Computed values

rev-vdW-DF2 predicts that Pt adatom on Si-terminated PtSi(011) (axes b < a < c) at an Si precoverage of 15.8 nm⁻² (1.58 nm² cell) (remark: the surface itself rearranges; the search may have missed a lower arrangement of the layer) has a closest Pt(ads)–Si(surf) contact of 2.44 Å.